Simulation summary

Ti5Co6In (space group Cmmm)
functional: r2SCAN meta-GGA
volume: 13.6 Å³/atom